First-principles data

Task: estimate the rev-vdW-DF2 with spin-orbit coupling result for a parallel bilayer of GaSe-type InS in AbbA BccB stacking (sites lettered from the bottom, anions in capitals) (remark: not checked against measurements).
Answer: valence band maximum with respect to the top-side vacuum level, at 0.19 of the Γ→K distance -6.297 eV, layer 1 contribution to the VBM (layers counted from the bottom) 52 %, layer 2 contribution to the VBM (layers counted from the bottom) 48 %, CBM at Γ vs. vacuum (top surface) -5.012 eV, layer-projected weight of the conduction band minimum (CBM) on layer 1 from the bottom 48 % and layer-projected weight of the conduction band minimum (CBM) on layer 2 from the bottom 52 %

Task: estimate the r²SCAN+rVV10//rev-vdW-DF2 result for the reaction Cu(P(CH3)3)(Cp)* → Cu(cyclo[CCHCHCHCH])(P(CH3)3)* + H* on Cu(111) (remark: this method puts whole depositions too far uphill; an adsorbate's ring lies on the surface, and has nearly left its metal).
Answer: reaction energy E_rxn, non-interacting separate adsorbates -0.09 eV

Q: What does HSE06 give for an adatom of Ni on the S face on free-standing monolayer WSSe (Janus 2H) (remark: a hybrid suits the metal reservoir poorly; not checked against measurements)?
A: The defect formation energy in the neutral charge state, with the Ni chemical potential set by fcc Ni is 1.64 eV.

Task: estimate the r2SCAN result for Ga2O3 (R-3c) (corundum-type structure, in shear on (0001) along [2-1-10], other stresses relaxed).
Answer: small-strain shear modulus 86 GPa

Task: estimate the HSE06 on r²SCAN geometries result for an In atom (bonded to 6 O; 3.85 Å from the defect) at an O vacancy (charge 0; the missing O was bonded to 2 Ga and 2 Zn; nearest metals Zn at 1.5 Å, Ga at 1.5 Å, Zn at 2.3 Å, Ga at 2.3 Å and Ga at 3.5 Å) in amorphous indium gallium zinc oxide with an atomic ratio of In:Ga:Zn = 1:3:2 (remark: such values missed their lab check, which had only other elements; a learned potential made the glass).
Answer: ¹¹⁵In NQCC (C_Q) 185 MHz

Q: What does PBEsol on rescaled RPBE geometries give for He trapped at a vacancy in Co (Fm-3m) (ferromagnetic, He next to 12 Co) (remark: not checked against measurements)?
A: The interstitial He–vacancy binding energy without zero-point correction (positive = attractive) is 2.48 eV and the Eb(He–vacancy) for interstitial He (positive = attractive, incl. RPBE ZPE) is 2.50 eV.

Task: estimate the HSE06 ΔSCF on r²SCAN+rVV10 geometries result for a Si atom (in C4H12NSi; bonded to 2 H and N, and to 3 O of the surface) of the adsorbed product of the step O-H* + SiH2(NEt2)2 → O-SiH2(NEt2)* + HNEt2 on chlorinated α-Al2O3 (0001), terminal Cl at 5.1 nm⁻², bridging OH at 5.1 nm⁻² (coverage 0.73 per nm²) (remark: not checked against measurements; the product may have lower forms).
Answer: ΔBE Si 2p3/2 vs. isolated SiH2(NEt2)2 molecule (Si bonded to 2 H and 2 N) 2.53 eV

Q: What does r²SCAN+rVV10 give for rutile TiO2 with 1 P for Ti and 1 N for O in 16 formula units (lowest arrangement found, stress-free, space group Cm, the ideal rutile cell's axes a ≤ b) (remark: not checked against measurements; the rutile cell is partly reconstructed; the rutile cell can't hold a distortion that may lower it; undoped rutile TiO2 comes out much too soft; includes local shifts around the defects)?
A: The mean Ti polar displacement along the a axis is 0.008 angstrom, the polar displacement parallel to b averaged over titanium sites is 0.040 angstrom and the mean Ti polar displacement along the c axis is 0.000 angstrom.

Task: estimate the r²SCAN+rVV10//rev-vdW-DF2 result for the decomposition of adsorbed SiI2N(C(CH3)(NCH(CH3)2))(CH(CH3)2) to adsorbed SiIN(C(CH3)(NCH(CH3)2))(CH(CH3)2) and an adsorbed iodine atom on the Co/Si-terminated (110) surface of CoSi2 (remark: not checked against measurements).
Answer: reaction energy E_rxn, non-interacting separate adsorbates -0.44 eV

Q: What does ωB97X-D3(BJ) give for gaseous MnCp(C2H4)(CO)2 (name: dicarbonyl(cyclopentadienyl)(ethylene)manganese)?
A: The q_Hirshfeld(Mn) is 0.04 e, the Hirshfeld charge on the Cp ligand is 0.07 e, the Hirshfeld partial charge on the coordinated ethylene is -0.02 e and the Hirshfeld fragment charge of each CO ligand is -0.05 e.

Q: What does DD-PBE0 on HSE06 geometries give for the Al_Zr–La_Zr complex in hafnium zirconate (#7) (polar orthorhombic phase, Hf and Zr in alternate (001) planes, charge -1, spin 1/2, about C1 symmetry, nucleus: Zr with 7 O at 2.06 to 2.22 Å, 2.15 Å from the atom with the most spin) (remark: this charge is never the stable one; the isotropic part is numerically unsure by about 3 MHz; the isotropic part lacks core polarization)?
A: The isotropic hyperfine parameter a for zirconium-91 is 6.46 MHz.

Task: estimate the r2SCAN result for the N_Se–Re_W complex in 2H-tungsten(IV) selenide (#194) (2H polytype, at the measured lattice, charge 0).
Answer: average Bader charge of 2 W atoms 2.4 Å from the defect center 1.34 e, Bader charge on a single Se atom at 2.5 Å from the defect centre -0.45 e, average Bader charge of 2 Se atoms 2.7 Å from the defect center -0.47 e, average Bader charge of 2 Se atoms 3.3 Å from the defect center -0.47 e, average Bader charge of 2 W atoms 3.5 Å from the defect center 1.12 e and average Bader charge of 2 Se atoms 3.5 Å from the defect center -0.55 e

Q: What does r²SCAN with semicore states give for an O atom (bonded to 4 In at 2.14 to 2.21 Å) in amorphous ternary oxide containing indium and zinc in a mole ratio of 5 to 1 (defect-free, quenched sample 5) (remark: such values missed their lab check; a learned potential made the glass)?
A: The nuclear quadrupole coupling constant C_Q of ¹⁷O is 2.67 MHz.

Q: What does r2SCAN give for the recoil ejection of O from the surface of fluorinated bixbyite In2O3(111), with 10.1 F per nm² (kick along the outward normal to the O atom, which has 4 O-In bonds to the surface and lies 2.36 Å below the highest atom, 1.78 nm² cell at 0 K) (remark: not checked against measurements)?
A: The neutral O removal energy at frozen geometry is 6.87 eV.

Task: estimate the r²SCAN ΔSCF on r²SCAN+rVV10 geometries result for a C atom (in C2H3O2; bonded to 3 H and C) of reacted acetic acid (split into C2H3O2 (on Ti) and H (on O)) on clean rutile TiO2(110) (coverage 0.87 per nm²) (remark: other products may be lower).
Answer: C 1s binding energy (referenced to the vacuum level of the adsorbate-free surface, calibrated to one measured line) 291.23 eV

Task: estimate the optB88-vdW//rev-vdW-DF2 result for the reaction SiH2I2* → SiH2I* + I* on Si-terminated PtSi(011) (axes b < a < c) precovered with 6.3 I per nm² (1.58 nm² cell) (remark: the same calculation in rev-vdW-DF2 missed its lab check on clean surfaces' barriers; the barrier may be too high, as the path starts above the reactants' lowest state; the layer rearranges into a higher form than its reference, and a lower one may exist; it binds differently on the clean surface).
Answer: change in transition-state energy from the clean surface, with both energies relative to the gas 1.73 eV

Q: What does ωB97M-V//ωB97X-D3(BJ) give for the gas-phase reaction of V(N(CH3)2)4 with CH3 to form V(CH3NCH2)(N(CH3)2)3 and CH4?
A: The Eckart κ(T) for the highest transition state at T = 100 °C is 4.1, the Eckart κ(T) for the highest transition state at T = 200 °C is 2.3, the Eckart κ(T) for the highest transition state at T = 300 °C is 1.8 and the Eckart κ(T) for the highest transition state at T = 400 °C is 1.5.

Task: estimate the LC-ωPBE + transition-state theory with a kT/h prefactor result for an O vacancy near the interface of Al-doped HfO2/SiO2 on Si(001) (0.8 Å into the amorphous SiO2 from interface 2, the first interface of SiO2 with HfO2, total charge 0, reaction: Si-Si + a free H atom → Si• + H-Si, or a bridge of H) (remark: one path at one site in one model; may include a change elsewhere in the stack; not checked against measurements).
Answer: log10 of the backward rate constant in s⁻¹, including ZPE correction, at 125 °C 3.5 and log10 of the backward rate constant in s⁻¹, including ZPE correction, at 400 °C 7.6

Q: What does r2SCAN give for Cd on C's site in C (Fd-3m) (net spin 2 μB at charge 0 and 1 μB at charge -1)?
A: The offset ΔQ of the potential energy curve minima for charge states 0 and -1 is 0.55 amu^½ Å and the largest atomic displacement between the 0 and -1 charge states is 0.04 angstrom.

Task: estimate the HSE06 on r²SCAN geometries result for interstitial Cu at the Ga core of the 30° Shockley partial in GaP (F-43m) (Burgers vector 1/6⟨112⟩, line along ⟨110⟩, glide plane (111), core structure: glide set, with its core atoms paired along the line, one defect per 15.4 Å of line) (remark: not checked against measurements; includes the potential of a charged line, which depends on the cell).
Answer: charge transition level ε(+1/-1) at the dislocation core, relative to the bulk VBM 1.76 eV

Task: estimate the HISS result for a near-interface O interstitial at Al2SiO5 on GaN(0001) (1.3 Å into the amorphous Al2SiO5 from interface 2, the N face, (000-1), of GaN against Al2SiO5, bonded to 2 Al + 1 Si at charge +2, bonded to 3 Al at charge -2) (remark: one site in one model; the defect moves or rebonds away from this site; the same calculation in HSE06 missed its lab check).
Answer: thermodynamic charge transition level ε(+1/0) referenced to the GaN valence band maximum 0.36 eV

Q: What does r²SCAN on HSE06 geometries give for Ag on Ti's site in tetragonal SrTiO3 (I4/mcm) (charge -2, spin 1/2, about Ci symmetry, nucleus: O with 1 Ti at 1.84 Å, 1 Ag at 2.07 Å and 4 Sr at 2.61 to 2.94 Å, 2.07 Å from the atom with the most spin, mean of 2 alike) (remark: some of the distortion may be the host's own)?
A: The nuclear quadrupole coupling constant of ¹⁷O is -3.33 MHz and the spin-up minus spin-down electron count in the atom's Voronoi cell is 0.123 electrons.

Task: estimate the transition-state theory on HSE06-D3(BJ)//r²SCAN+rVV10 result for the reaction O-H* + O-InCl2* → (O)2InCl* + HCl (later ligand exchange; following O-H* + InCl3 → O-InCl2* + HCl; the grafted In is bonded to one O and one OH of the surface) on non-crystalline SiO2 bearing 4.1 surface OH groups per nm² (1.45 nm² cell) (remark: r2SCAN+rVV10 missed its lab check on barriers; may be largely strain; one patch of a glass that a learned potential made; the products lie above the transition state; the saddle may be that of another motion).
Answer: log_10 of the elementary rate constant k in s⁻¹ for passage over the barrier at T = 100 °C -6.2, log_10 of the elementary rate constant k in s⁻¹ for passage over the barrier at T = 200 °C -2.0, log_10 of the elementary rate constant k in s⁻¹ for passage over the barrier at T = 300 °C 0.7 and log_10 of the elementary rate constant k in s⁻¹ for passage over the barrier at T = 400 °C 2.7

Task: estimate the optB88-vdW on rev-vdW-DF2 geometries result for an ordered monolayer of the carboxylic acid C12H24O3 (R-COOH → RCOO* + ½ H2, R = 11-hydroxyundecyl) on bare Ni(111) surface (4.81 molecules per nm², 1 per cell) (remark: this kind of calculation missed its lab check; such changes were mostly too negative; noisy by about 0.05 eV).
Answer: work function shift relative to the uncoated surface -2.16 eV

Q: What does HSE06 give for a substitutional vanadium impurity at the Si site adjacent to H in an interstitial position in 4H-carborundum (#186) (4H polytype, charge -1, spin 1/2, on the hexagonal site of Si, about Cs symmetry, nucleus: V with 1 H at 1.66 Å and 4 C at 1.97 to 2.07 Å, part of the defect and with the most spin) (remark: not checked against measurements; a mean over unlike nuclei or directions; the sign means little, as η is near 1)?
A: The CQ(⁵¹V) is 10.4 MHz and the asymmetry parameter η is 0.91.

Task: estimate the r2SCAN result for Mn in place of Si at the CoSi(001) (B20) / TiN(111) (Ti-terminated) coincidence interface (substituting on the most open Si site, one solute atom per 1.15 nm², matched at 6:15 surface cells, rotated by 0°, TiN strained by 1.5% and -2.4%) (remark: not checked against measurements; an idealized interface, with no sites tried inside the TiN; r2SCAN probably overstates its magnetism; the host has moments that may be an artifact; the interface was relaxed in a higher electronic state).
Answer: solute binding energy relative to a substitutional site in bulk CoSi, negative if bound -0.80 eV

Q: What does DD-RSH-CAM give for Hf on Nb's site in B-Nb2O5 (C2/c) (remark: this method missed its lab check)?
A: The most positive stable charge is 1 e and the q_min (lowest stable charge state) is -1 e.

Task: estimate the HSE06 result for the N_Si–S_Si complex in elemental silicon-I (charge 0, spin 1/2, about C3v symmetry, nucleus: Si with 4 Si at 2.35 to 2.41 Å, 5.92 Å from the atom with the most spin, mean of 6 alike) (remark: the cell is far too small for this state; sensitive to the k-mesh; rough, as it's sensitive to the k-mesh; the isotropic part lacks core polarization).
Answer: eigenvalue of A(²⁹Si) closest to zero -12.4 MHz, ²⁹Si hyperfine parameter A2 (principal values ordered by magnitude) -13.0 MHz and ²⁹Si HF tensor principal value Aii (largest in magnitude) -14.1 MHz

Q: What does r²SCAN+rVV10 give for P21/c HfO2 with 6.25% of the cations replaced by Si and 6.25% by Sn (stress-free, one quasi-random Hf28Si2Sn2O64 cell) (remark: not checked against measurements)?
A: The theoretical bandgap (counting any defect levels) is 4.4 eV.

Task: estimate the r2SCAN result for an isolated 3.08 nm thick (001) slab of diplatinum silicide (#139) (21 atomic layers, both faces Si-terminated) (remark: this method missed its lab check on elements' work functions).
Answer: Φ 4.94 eV

Q: What does r²SCAN+rVV10 give for one H2O molecule in amorphous GeO2 (at one cell's lowest site, centred 2.51 Å from the nearest atom of the undisturbed glass, closest contact H to O 1.62 Å) (remark: not checked against measurements; a learned potential made the glass)?
A: The gas insertion energy E_ins (w.r.t. the free gas, negative for binding) is -1.01 eV and the zero-point energy (ZPE) contribution to the energy of solution is 0.12 eV.

Task: estimate the r²SCAN+rVV10 result for a short-circuited Ru(0001)/wurtzite AlN(0001)/Ru(0001) capacitor (16 cation planes thick, hcp Ru strained to fit the film, abrupt single-domain model, planes counted from the interface that the polarization points away from) (remark: not checked against measurements).
Answer: cation–anion polar displacement along the film normal in cation plane 7 0.59 angstrom, cation–anion polar displacement along the film normal in cation plane 8 0.59 angstrom, cation–anion polar displacement along the film normal in cation plane 9 0.59 angstrom, cation–anion polar displacement along the film normal in cation plane 10 0.59 angstrom, cation–anion polar displacement along the film normal in cation plane 11 0.59 angstrom and cation–anion polar displacement along the film normal in cation plane 12 0.59 angstrom